Computed values

1. Ru(0001) with 1 ML of H in fcc sites, C atom (in C8H25N4Ti, which has no bond to the surface; bonded to 3 H and N; one of 8 alike) of reacted Ti(NMe2)4 (turned into C8H25N4Ti (with H from the slab, with no bond to the surface)), coverage 0.99 per nm²: PBEsol ΔSCF on r²SCAN+rVV10 geometries (remark: its lab check passed, but had no case like this; other products may be lower; the hole is probably overscreened in this small cell; a charge-transfer final state, so the main line may lie higher) C 1s core-level binding energy relative to EF (calibrated against one experimental peak) 286.66 eV
2. hydroxyl-covered monoclinic HfO2(-111) with OH densities of 2.3 nm⁻² (terminal) and 2.3 nm⁻² (bridging), C atom (bonded to O and 2 C, and to O of the surface) of intact adsorbed acetone, coverage 0.76 per nm²: r²SCAN ΔSCF on r²SCAN+rVV10 geometries (remark: its lab check passed, but had no case like this; a bond of the surface opens) binding energy Eb of the carbon 1s level with respect to the vacuum level of the surface without adsorbates (calibrated to one measured line) 293.18 eV
3. gaseous diethyltellurium (TeEt2), C atom (bonded to 2 H, C and Te; one of 2 alike), isolated molecule: r²SCAN ΔSCF on r²SCAN+rVV10 geometries (remark: its lab check passed, but lacked some of these elements) vacuum-referenced C 1s core-level binding energy calibrated against one experimental peak 290.51 eV, shift in C 1s core ionisation energy relative to carbon attached to 4 H in CH4 gas -0.33 eV, C 1s binding-energy shift excluding final-state relaxation, relative to C coordinated to 4 H in gaseous CH4 1.18 eV, final-state term of ΔBE(C 1s) vs. gas-phase CH4 (reference C bonded to 4 H) -1.51 eV
4. clean (110)-oriented RuAl surface, C atom (in CH3Si; bonded to 3 H and Si) of reacted SiMeCl3 (split into CH3Si (on Al and Ru) and 3 × Cl (on Al and Ru)), coverage 1.00 per nm²: PBEsol ΔSCF on r²SCAN+rVV10 geometries (remark: its lab check passed, but had no case like this; other products may be lower) C 1s core-level binding energy relative to EF (calibrated against one experimental peak) 284.36 eV
5. a-SiO2 with OH coverage of 4.1 nm⁻², C atom (in C10H31N5Ta; bonded to 3 H and N; one of 10 alike) of reacted Ta(NMe2)5 (turned into C10H31N5Ta (with H from the slab, on O)), coverage 0.69 per nm²: PBEsol ΔSCF on r²SCAN+rVV10 geometries (remark: its lab check passed, but had no case like this; one small patch, and a learned potential made the glass; the surface is metastable, as it has a lower form; other products may be lower) binding energy Eb of the carbon 1s level with respect to the vacuum level of the surface without adsorbates (calibrated to one measured line) 290.60 eV
6. surface-hydroxylated m-ZrO2(-111) (4.5 OH_br/nm²), C atom (in C7H12NOZr; bonded to 3 H and N; one of 2 alike) of the adsorbed product of the step O-Zr(C5H5)(NMe2)2* + H2O → O-Zr(C5H5)(NMe2)(OH)* + HNMe2 (earlier: ZrCp(NMe2)3 binds at O-H and loses NMe2 as HNMe2), coverage 0.75 per nm²: r²SCAN ΔSCF on r²SCAN+rVV10 geometries (remark: its lab check passed, but had no case like this; the product may have lower forms) binding energy Eb of the carbon 1s level with respect to the vacuum level of the surface without adsorbates (calibrated to one measured line) 290.02 eV
7. clean (0001)-oriented α-Al2O3 surface, C atom (in C4H12NSi; bonded to 3 H and Si; one of 2 alike) of reacted SiMe2(NMe2)2 (split into C4H12NSi (on Al and O) and C2H6N (on Al)), coverage 0.73 per nm²: HSE06 ΔSCF on r²SCAN+rVV10 geometries (remark: its lab check passed, but had no case like this; other products may be lower) binding energy Eb of the carbon 1s level with respect to the vacuum level of the surface without adsorbates (calibrated to one measured line) 289.06 eV
8. bare Mo(110), C atom (bonded to O and W, and to 3 Mo of the surface; C-O 1.36 Å, C-W 2.46 Å, C-surface Mo 2.03 to 2.30 Å; one of 2 alike) of intact adsorbed W(CO)6, coverage 0.89 per nm²: r²SCAN ΔSCF on r²SCAN+rVV10 geometries (remark: its lab check passed, but had no case like this; partly dissociated, with a bond stretched by over 18%) C 1s core-level binding energy relative to EF (calibrated against one experimental peak) 284.26 eV
9. gaseous (2,4-dimethylpentadienyl)(ethylcyclopentadienyl)ruthenium (Ru(EtCp)(dmpd)), C atom (bonded to 3 H and C; C-C 1.50 Å; one of 2 alike), isolated molecule: HSE06 ΔSCF on r²SCAN+rVV10 geometries (remark: its lab check passed, but lacked some of these elements) vacuum-referenced C 1s core-level binding energy calibrated against one experimental peak 290.29 eV, shift in C 1s core ionisation energy relative to carbon attached to 4 H in CH4 gas -0.55 eV
10. β-Si3N4(0001) with 6.0 NH2 and 6.0 NH per nm², C atom (in C12H27HfO3; bonded to O and 3 C; one of 3 alike) of the adsorbed product of the step N-H* + Hf(OtBu)4 → N-Hf(OtBu)3* + tBuOH, coverage 0.67 per nm²: r²SCAN ΔSCF on r²SCAN+rVV10 geometries (remark: its lab check passed, but had no case like this; the product may have lower forms) binding energy Eb of the carbon 1s level with respect to the vacuum level of the surface without adsorbates (calibrated to one measured line) 290.69 eV
11. bare, unpassivated amorphous InGaZnO4, C atom (bonded to 3 H and Ga; C-Ga 2.01 Å) of intact adsorbed GaMe3, coverage 0.86 per nm²: HSE06 ΔSCF on r²SCAN+rVV10 geometries (remark: its lab check passed, but had no case like this; one small patch, and a learned potential made the glass; at best metastable, as a reacted form is lower) binding energy Eb of the carbon 1s level with respect to the vacuum level of the surface without adsorbates (calibrated to one measured line) 289.31 eV
12. bare TiN(100), C atom (bonded to 2 H and C, and to Ti of the surface; one of 2 alike) of intact adsorbed C2H4, coverage 0.86 per nm²: RPBE ΔSCF on r²SCAN+rVV10 geometries (remark: its lab check passed, but had no case like this) C 1s core-level binding energy relative to EF (calibrated against one experimental peak) 284.59 eV